Calculated properties

Nb2Te9 (space group P-1) was studied in r2SCAN+rVV10, where its energy separation between the two highest valence bands equals 0.01 eV.
PmPr$_2$Rb$_3$O$_6$ (space group C2/m, #12) was studied in r²SCAN, where its energy separation between the two highest valence bands equals 0.00 eV.
Rb5OIBr2 (space group Immm) was studied in r2SCAN+rVV10, where its energy separation between the two highest valence bands equals 0.50 eV.
Ba2HfSnO6 (space group Fm-3m) was studied in r²SCAN, where its energy separation between the two highest valence bands equals 0.00 eV.
Within r²SCAN, ErNaO$_2$ (space group R$\bar{3}$m, #166) is found to have an energy separation between the two highest valence bands of 0.00 eV.
C$_{10}$H$_{10}$N$_2$O$_3$ (space group P$\bar{1}$, #2) was studied in r2SCAN+rVV10, where its energy separation between the two highest valence bands equals 0.27 eV.
Within r²SCAN, Tl3(SO4)F (space group P-43m) is found to have an energy separation between the two highest valence bands of 0.53 eV.
MgCl$_2$·6H$_2$O (space group C2/m, #12) was studied in r2SCAN+rVV10, where its energy separation between the two highest valence bands equals 0.18 eV.
Ti$_2$MgO$_5$ (space group Cmcm, #63) was studied in r²SCAN, where its energy separation between the two highest valence bands equals 0.38 eV.
Within r²SCAN, MgK$_2$CsF$_5$ (space group Immm, #71) is found to have an energy separation between the two highest valence bands of 0.00 eV.
Ba3(BO3)2 (space group Pnnm) was studied in r²SCAN, where its energy separation between the two highest valence bands equals 0.08 eV.
Within r²SCAN, Ba$_7$BrClF$_{12}$ (space group P$\bar{6}$, #174) is found to have an energy separation between the two highest valence bands of 0.11 eV.